One Kr atom in amorphous TiSi2O6 (at one cell's bottleneck, in a ring of 2 Ti, 4 Si and 6 O atoms, centred 2.2 Å from the nearest atom of the undisturbed glass, closest contact Kr to O 2.73 Å, at the transition state) was studied in r2SCAN+rVV10 (remark: a learned potential made the glass; bonds of the glass change), where its q_Bader(Kr) equals 0.03 e, its largest single-atom displacement of the glass network equals 0.80 angstrom and its glass-network distortion energy ΔE_dist equals 0.74 eV.